{"formula": "substrate-free HfO2 film 2 cation layers thick, cut parallel to the (-111) plane of the monoclinic P21/c crystal", "case": "with 4 × (O replaced by 2 F) on each face per 44 Å² cell", "xc": "r²SCAN+rVV10", "remark": "not checked against measurements; it may have no barrier to the lower form; only metastable", "mean bond length of F bound to 3 cations (inside the film) [Å]": 2.33, "mean Bader charge of F bound to 3 cations (inside the film) [e]": -0.80}
{"formula": "substrate-free ZrO2 film 8 cation layers thick, cut parallel to the (-101) plane of the monoclinic P21/c crystal", "case": "with 2 × (O replaced by 2 F) on each face per 35 Å² cell", "xc": "r²SCAN+rVV10", "remark": "not checked against measurements", "mean bond length of F bound to 3 cations (inside the film) [Å]": 2.29, "mean Bader charge of F bound to 3 cations (inside the film) [e]": -0.81}